First-principles data

Calculations on hexagonal TiV$_{8}$Zn$_{3}$Ga$_{2}$C$_{4}$ (space group P$\bar{6}$m2, no. 187) with r2SCAN yield a bulk elastic modulus of 169 GPa.
With r2SCAN+rVV10 with HSE06 band edges, we obtain for a cubic KMgF$_{3}$(100)/cubic ZnS(100) stack, fit 2 a barrier height for holes going from the film to the substrate of -3.30 eV and a barrier height for electrons going from the substrate to the film of 3.09 eV.
Calculations on Os-doped Cu with r2SCAN yield a change in stacking fault energy per unit solute concentration of 1.44 mJ/m² per at.%, a γ$_{SFE}$ (pure host metal) of 51.1 mJ/m² and a misfit volume ΔV of 3.76 Å^3.
With r2SCAN, we obtain for Ca4Bi2O9 (space group R32) a bulk elastic modulus of 97 GPa.
With r2SCAN+rVV10, we obtain for cubic SrF$_{2}$(111) deposited on trigonal MgO$_{2}$H$_{2}$(0001) an interface separation energy of 0.395 J m⁻², a smallest cross-interface atomic separation of 1.67 angstrom and an interfacial dipole of 0.993 eV.
Calculations on HgGa2O4 (space group Fd-3m) with r2SCAN+rVV10 yield a bulk elastic modulus of 181 GPa.
With r2SCAN+rVV10, we obtain for hexagonal Co(10$\bar{1}$1) deposited on rhombohedral Ba$_{3}$As$_{2}$O$_{8}$(01$\bar{1}$2) (remark: this method failed a lab check: work of separation) an interface separation energy of 0.846 J m⁻².
Calculations on a tetragonal YPO$_{4}$(100)/zircon-type HfSiO$_{4}$(100) stack with r2SCAN+rVV10 with HSE06 band edges yield a barrier height for holes going from the film to the substrate of -0.238 eV and a barrier height for electrons going from the substrate to the film of 0.343 eV.
With r2SCAN+rVV10 with HSE06 band edges, we obtain for tetragonal V$_{3}$B$_{2}$(110) deposited on orthorhombic InOF(101) (remark: this method failed a lab check: a barrier's change between two metals on one substrate) an n-type Schottky barrier height of -0.541 eV and a p-type Schottky barrier height of 3.68 eV.
With r2SCAN, we obtain for rhombohedral Lu$_{3}$Zr$_{4}$O$_{12}$ (space group R3, no. 146) a lattice mismatch strain with SrTiO$_{3}$(111) for the best simple match that retains symmetry of 0.4 %.
With r2SCAN+rVV10 with HSE06 band edges, we obtain for a perovskite LaLuO$_{3}$(100)/cubic ZnGa$_{2}$O$_{4}$(110) stack a barrier height for holes going from the film to the substrate of 0.139 eV and a barrier height for electrons going from the substrate to the film of 2.28 eV.
With r2SCAN+rVV10, we obtain for Fm-3m NaI(100) on Fdd2 Ba3P4(010) an interface separation energy of 0.365 J m⁻², a smallest cross-interface atomic separation of 2.88 angstrom and an interfacial dipole of 0.594 eV.
With r2SCAN with HSE06 band edges, we obtain for the AuBa/amorphous HfO$_{2}$ interface (remark: a learned potential made the glass; doubtful) a p-type Schottky barrier height of 4.59 eV.
With a dielectric-dependent hybrid + SOC, we obtain for the interface of β-Al$_{0.25}$In$_{0.25}$Ga$_{1.5}$O$_{3}$ with β-Al$_{x}$In$_{1-x}$GaO$_{3}$ (x = 0.5), pseudomorphic on β-Ga$_{2}$O$_{3}$(001) a barrier height for electrons going from the first layer to the second layer of -0.0290 eV, a calculated E$_{g}$(first layer) of 5.04 eV and a calculated E$_{g}$(second layer) of 4.81 eV.
Calculations on cubic MgZr$_{3}$O (space group Pm$\bar{3}$m, no. 221) with r2SCAN yield a mass of Mg taken up in step 1 relative to initial sample mass of 23.2 %.
With r2SCAN+rVV10, we obtain for cubic InSb(110) deposited on trigonal La$_{2}$O$_{2}$S(01$\bar{1}$1) an interface separation energy of 0.367 J m⁻², a smallest cross-interface atomic separation of 2.23 angstrom and an interfacial dipole of 1.17 eV.